Ga4O8V [C2/m, #12] / PBEsol+DMFT at 600 K, paramagnetic / largest instantaneous local magnetic moment along one axis from DMFT 1.54 μB / largest long-lived local moment along one axis in paramagnetic DMFT 1.01 μB / paramagnetic DFT+DMFT gap 0.67 eV
C17H17O2N [P-1] / HSE / calculated direct gap E_g^dir 3.91 eV
MoZnAl2 [I-4m2] / r²SCAN / calculated density 6.17 g/cm³ / decomposition energy (negative if stable) -16 meV/atom / cohesive energy 3.87 eV per atom / DOS at the Fermi level 0.06 per eV per atom
Ba2Br2FH [P4/nmm, #129] / r²SCAN / E_f -2.56 eV per atom
Mg2Ge2As3P [C2] / G0W0@r²SCAN (with r²SCAN's spin-orbit coupling added) / calculated energy of the minimum direct gap above E_g in G₀W₀ with SO coupling 0.00 eV
As4Ga2MgSi [I-42m, #121] / r²SCAN+rVV10 / shear modulus of elasticity 39 GPa / elastic modulus 99 GPa
brownmillerite-type Al2Ca2O5(411) / r²SCAN (remark: may be polar) / surface formation energy 1.66 J m⁻²
Ce5Ga2Ge [I4/mcm, #140] / r²SCAN (remark: the magnetic order is undecided) / largest atom-resolved magnetic moment 1.23 μB / J_s 0.39 T / spin polarization ratio at the Fermi energy (absolute value) 43 % / FM stabilisation energy against the most favourable competing order 1 meV per magnetic atom
CrCuRhSe4 [Imma, #74] / PBEsol+DMFT at 600 K with a fixed double counting, paramagnetic / PM-state E_gap (DMFT) 0.0 eV / largest instantaneous local magnetic moment along one axis from DMFT 3.39 μB / long-lived local magnetic moment (DMFT) 3.15 μB
tetragonal BFe2, double counting: fixed, bands: pbesol, kelvin: 600 / PBEsol+DMFT at 600 K with a fixed double counting / magnetic-ion contribution to the states at the poorer edge of the DMFT gap (0 if there is no gap or a wide band sets it) 0.00 % / DMFT lasting moment m averaged over the Fe sites 1.09 μB
CoInMn2(112) [Imm2, #44] / r²SCAN / surface formation energy 1.39 J m⁻²
Ba3GdRu2O9 [P63/mmc] / r²SCAN / shear modulus of elasticity 50 GPa / elastic modulus 133 GPa
RuSi4P4 [P1] / AFQMC on cohesion (against r²SCAN+rVV10) / AFQMC correction to the cohesive energy -0.04 eV per atom
In2GeBi2 [P-1] / r²SCAN+rVV10 / bulk modulus 43 GPa
B2MnMo2 [P4/mbm, #127], double counting: fixed, kelvin: 600 / r²SCAN+DMFT at 600 K with a fixed double counting / magnetic-ion contribution to the states at the poorer edge of the DMFT gap (0 if there is no gap or a wide band sets it) 0.00 %
BrK2NaO(100) [P4/mmm, #123] / r²SCAN / surface formation energy 0.25 J m⁻²
CdLiO2Rb [C2/m, #12] / r²SCAN / bulk modulus 52 GPa
GeHgTe4Tl2 [I-42m, #121] / r²SCAN+rVV10 / E_f -0.24 eV per atom
Cs2LiScCl6 [R-3m] / HSE / calculated direct gap E_g^dir 5.42 eV
AsCu3Se4(210) [Pmn21, #31] / r²SCAN / vacuum work function 5.35 eV
Al3Ba3Ga2 [P63/mmc, #194] / r²SCAN / calculated density 4.66 g/cm³ / decomposition energy (negative if stable) -10 meV/atom / cohesive energy 3.25 eV per atom / DOS at the Fermi level 0.43 per eV per atom
BaSrYBiO6 [F-43m] / AFQMC on cohesion (against r²SCAN) / AFQMC correction to the cohesive energy 0.01 eV per atom
Cu2Ga2Se3S [C2] / r²SCAN / cell volume per atom 21.0 Å³/atom
L12 GeNi3, double counting: fixed, bands: r2scan, kelvin: 600 / r²SCAN+DMFT at 600 K with a fixed double counting / magnetic-ion contribution to the states at the poorer edge of the DMFT gap (0 if there is no gap or a wide band sets it) 0.00 %